When Nd3Li5C2 in P4/mmm (compare: mixture) is calculated with RPBE (remark: 4f levels left out), the volume in RPBE is 24.02 Å³ per atom and the formation energy in RPBE is -0.039 eV per atom.